Calculated properties

- reaction Ni(Me-amd)2* → Ni(CH3NC(CH3)NCH2)(Me-amd)* + H* on Ni/Si-terminated NiSi(111) precovered with 5.2 Cl per nm², 1.54 nm² cell, Me-amd: N,N'-dimethylacetamidinate: harmonic transition-state theory on RPBE//rev-vdW-DF2 (remark: the layer rearranges into a higher form than its reference, and a lower one may exist; the search may have missed a lower arrangement of the layer; may be too fast, as any rise to the separated fragments isn't counted) decadic logarithm of the forward rate coefficient in s⁻¹ at 200 °C 2.3, decadic logarithm of the forward rate coefficient in s⁻¹ at 300 °C 4.2, decadic logarithm of the forward rate coefficient in s⁻¹ at 400 °C 5.5, log10 of the probability of reaction per impinging gas molecule at 300 °C, provided the layer does not block it -15.7
- O–O bond breaking (O2* → 2 O*) on Ir(111) at an acac precoverage of 3.1 per nm², 1.61 nm² cell, acac: acetylacetonate: harmonic transition-state theory on r2SCAN+rVV10//rev-vdW-DF2 (remark: the same calculation in rev-vdW-DF2 missed its lab check on clean surfaces' barriers; the layer rearranges into a lower form than its reference; an adsorbed state may be short-lived; the layer has a lower arrangement that the search missed; counts from the reactant's rearranged layer; the search may have missed a lower arrangement of the layer) decadic logarithm of the forward rate coefficient in s⁻¹ at 200 °C 11.9, decadic logarithm of the forward rate coefficient in s⁻¹ at 300 °C 12.1, decadic logarithm of the forward rate coefficient in s⁻¹ at 400 °C 12.3